Computed values

Compound  Symmetry  System  observed  Functional  Remark  Result
PbBi6O12  P-1, no. 2  (1 -1 1) face  -  r2SCAN meta-GGA  perhaps lowered by a distortion  surface energy 0.5 J/m2
Ba2Sr2AsPH2  P21, no. 4  -  -  a fit to the RPA's screening (on r2SCAN's bands)  -  inverse range of the screening 1.17 Å⁻¹
zinc-blende Sn0.5Si0.5  -  carriers: both  -  a thermal average over PBEsol's bands (fitted to HSE06's, with spin-orbit coupling)  -  electrons' conductivity mass on HSE06's bands 0.209 mₑ; holes' conductivity mass on HSE06's bands 0.297 mₑ
tetrafluorophosphorane  Pnma, no. 62  -  -  HSE06 hybrid DFT  -  calculated band gap 10.2 eV
ordered Ta0.5Nb0.5N  P-6m2, no. 187  -  -  a learned potential, quasi-harmonic to first order, on a structure that the potential relaxed and DFT didn't  -  thermal expansion along c at 300 K by a learned potential 3.4 10⁻⁶/K
magnesium fluorotitanate  R-3, no. 148  -  -  r2SCAN meta-GGA  -  formation energy -3.8 eV/atom
Y2Hg9Ge4F24  P-1, no. 2  -  -  r2SCAN+D4  -  bulk modulus 30 GPa
SmNiB3C  I-42m  -  -  phonons alone in r2SCAN, at 300 K  -  mean free path of electrons at 300 K in r2SCAN 5.0 nm
lead metagermanate  Cmc21, no. 36  temperature: 300  -  r2SCAN meta-GGA  -  lattice thermal conductivity in its best direction at 300 K by the Boltzmann equation in r2SCAN 1.65 W/(m K); mean lattice thermal conductivity with one isotope of each element at 300 K by the Boltzmann equation in r2SCAN 1.40 W/(m K); share of the heat-carrying phonons' scattering that is by four-phonon collisions at 300 K by the Boltzmann equation in r2SCAN 15.8 %; free path beyond which half of the heat is carried at 300 K by the Boltzmann equation in r2SCAN 11.3 nm; lattice thermal conductivity along a at 300 K by the Boltzmann equation in r2SCAN 1.23 W/(m K); lattice thermal conductivity along b at 300 K by the Boltzmann equation in r2SCAN 1.31 W/(m K)
HfZnGa2  P4/mmm  -  -  DFT (PBEsol)  -  resistivity at 300 K of a square wire 8 nm wide, with spin-orbit coupling 24.9 μΩ cm
MgPd2Sn  Fm-3m, no. 225  -  -  r2SCAN meta-GGA  -  width of the clear window above the lowest plasmon 0.00 eV; width of the hyperbolic range of photon energy 0.00 eV; chroma C* 43; lightness L* 65; redness a* 43; yellowness b* 5
Hf3ON3  Pm-3m, no. 221  -  -  r2SCAN meta-GGA  -  shear modulus 158 GPa; Young's modulus 390 GPa
β-cristobalite silicon(IV) oxide  I-42d, no. 122  -  SiO2 (amorphous): refractive index 1.46 (infrared); SiO2 (quartz, P3121): size of the birefringence 0.009 (amethyst quartz)  r2SCAN, of the electrons alone, at long wavelengths  -  birefringence 0.003; refractive index 1.460
Sr3Ca2YAlSn5O18  P21/m, no. 11  -  -  r2SCAN with the gap of HSE06, with independent particles  -  highest principal long-wave refractive index 1.95; energy of the single oscillator that stands for its dispersion 10.3 eV
ordered SiTe0.5S0.5  P21, no. 4  -  -  HSE06 hybrid DFT  -  calculated band gap 1.0 eV
La3AlTiTe7  P63, no. 173  -  -  r2SCAN meta-GGA  the magnetic order is undecided  net magnetic moment 0.2 μB/atom
Rb2K4O  P21/m, no. 11  -  -  r2SCAN meta-GGA  -  net magnetic moment 0.0 μB/atom
Ba2LaCu3O7  Pmmm  -  -  r2SCAN meta-GGA  -  net magnetic moment 0.0 μB/atom
beryllium monosulfide  P42/mnm, no. 136  (1 0 0) face  -  r2SCAN+rVV10  -  ionization energy 6.7 eV
KTaSb2O6  Pa-3  (100) surface  -  r2SCAN meta-GGA  -  surface energy 0.6 J/m2
Sc7Ti4N12  P-1  -  -  r2SCAN meta-GGA  -  highest vibration at Γ, without the longitudinal shift 678 cm⁻¹
Cu2GeSe3  Pnma  (011) surface  -  r2SCAN meta-GGA  -  surface energy 0.3 J/m2
BaGe2Sb2  P42mc  -  -  r2SCAN meta-GGA  -  net magnetic moment 0.0 μB/atom
Cs3BiTe3  P213, no. 198  (1 0 0) face  -  r2SCAN+rVV10  -  surface energy 0.2 J/m2